[HSE06 hybrid DFT] gallium nitride, Fe_{Ga}–Li_{Ga} complex, charge 0, spin 5/2, about C1 symmetry, nucleus: Ga with 4 N at 1.94 to 1.95 Å, 3.21 Å from the atom with the most spin (remark: the ground state is unsure; may be spin-contaminated): C_Q(⁶⁹Ga) = 9.90 MHz, quadrupolar asymmetry parameter η_Q = 0.44, atomic spin population (Voronoi partitioning) = 0.018 electrons, s-projected spin magnetization within the atom's PAW sphere = 0.006 electrons, p-orbital spin population in the atom's PAW sphere = 0.017 electrons, d-orbital spin population in the atom's PAW sphere = -0.002 electrons
[DD-PBE0 on HSE06 geometries] β-gallium oxide in C2/m, Be_{Ga}–Li_{Ga} complex, charge -2, spin 1/2, on the Ga site with 4 O at a mean 1.84 Å and the Ga site with 6 O at a mean 2.00 Å, about C1 symmetry, nucleus: Ga with 4 O at 1.82 to 1.86 Å, 3.57 Å from the atom with the most spin: C_Q(⁶⁹Ga) = -20.5 MHz, atomic spin population (Voronoi partitioning) = -0.001 electrons
[PBEsol on HSE06 geometries] α-quartz silica, As_{Si}–Ga_{Si} complex, charge -1, spin 1/2, about C1 symmetry, nucleus: Ga with 4 O at 1.80 to 1.82 Å, part of the defect, 3.25 Å from the atom with the most spin (remark: this charge is never the stable one): C_Q(⁶⁹Ga) = 7.05 MHz, atomic spin population (Voronoi partitioning) = 0.008 electrons
[PBEsol on HSE06 geometries] rutile titanium dioxide in P4_2/mnm, Ga_{Ti}–v_{O} complex, charge 0, spin 1/2, about C1 symmetry, nucleus: Ga with 5 O at 1.83 to 1.95 Å, part of the defect, 7.3 Å from the atom with the most spin (remark: the defect's images may have set the spin's place): C_Q(⁶⁹Ga) = 13.8 MHz, atomic spin population (Voronoi partitioning) = 0.001 electrons